compound & symmetry & system & method & remark & result \\
\hline
monoclinic SnHfS2Se2 & Pm & - & rev-vdW-DF2 & - & lowest optical phonon at the zone centre (negative if imaginary) 46.89 cm⁻¹ \\
α-RbN3 & - & - & OFR2 & - & volume 18.1 Å³ per atom \\
rhombohedral MoRbF6 & R-3 & - & HSE06 & - & calculated band gap 2.19 eV \\
Ag2HgSnS2Se2 & Fmm2 & - & optB88-vdW & doubtful: it includes the strain energy of another functional's geometry & formation energy -0.24 eV per atom \\
GaAl2N3 & P3m1 & -2% uniaxial strain along [0001] & r2SCAN & - & volume 10.6 Å³ per atom \\
IrCoSi2 & P21 & - & r2SCAN & - & volume 12.0 Å³ per atom \\
rhombohedral Ga3In2Sb5 & R3m & - & HSE06 & - & formation energy -0.22 eV per atom \\
Zr3Ti3Al2Si & P-62m & on the lattice of Zr3Ti3Sn2Si & PBEsol & - & resistivity from phonons at 300 K (in the basal plane) 146.4 μΩ cm; resistivity from phonons at 300 K (along c) 57.19 μΩ cm; electron-phonon coupling constant λ 0.559; electrons' mean free path at 300 K 1.757 nm \\
cubic GaPt6Sb & Fm-3m & - & r2SCAN & - & formation energy -0.31 eV per atom \\
tetragonal Sn2HgMgP4 & I-4 & under uniaxial strain of -1.6% in the [001] direction & DD-RSH-CAM & - & calculated smallest direct gap 1.249 eV \\
monoclinic PtPdBa2Te2 & Pc & - & LDA & doubtful: it includes the strain energy of another functional's geometry & energy of mixing from BaPdTe and BaPtTe in the I41md structure 0.508 meV/atom \\
cubic AlCuNiZr & F-43m & (001) in-plane biaxial strain of -0.75% & MACE-MPA-0 (machine-learned potential) & - & volume 14.7 Å³ per atom \\
trigonal Cd2Ag2Ba3As4 & P-3m1 & - & HSE06 & - & formation energy -0.86 eV per atom \\
tetragonal SnZn2GeP4 & I-4 & - & r2SCAN & without LO-TO splitting & highest zone-center phonon 375 cm⁻¹ \\
rhombohedral SnZrHfSe6 & R3 & - & r2SCAN+D3(BJ) & - & calculated band gap 0.30 eV \\
Sn3VS7Te & P3m1 & on the lattice of Sn3ZrS7Te & r2SCAN+D3(BJ) & without LO-TO splitting & highest zone-center phonon 354 cm⁻¹ \\
tetragonal Au4Ti & I4/m & under uniaxial strain of -0.75% in the [100] direction & r2SCAN & - & volume 16.9 Å³ per atom \\
Ag2CdGeS2Te2 & Fmm2 & - & PET-OMat-S (machine-learned potential) & - & formation energy -0.23 eV per atom \\
tetragonal Sn8Cu2CoIn & I4/mmm & - & HSE12s & - & volume 23.5 Å³ per atom \\
orthorhombic HfCu2BaS4 & I222 & under uniaxial strain of +2.4% in the [100] direction & PBEsol & - & energy relative to the unstrained cell 2.724 meV/atom; uniaxial stress, positive in tension 1.615 GPa \\
MnAu3S4 & I-42m & - & TM & - & formation energy 0.07 eV per atom \\
rhombohedral CeLi2CsCl6 & R-3 & - & MGGAC & - & largest spin moment on one atom 1.045 μB \\
tetragonal PtIrW2 & P4/mmm & - & r2SCAN & without LO-TO splitting & highest zone-center phonon 186 cm⁻¹ \\
orthorhombic Ta2ZrC & Cmmm & ε_biax = +2% in the (001) plane, all other strains zero & HSE06 & without LO-TO splitting & highest zone-center phonon 745 cm⁻¹ \\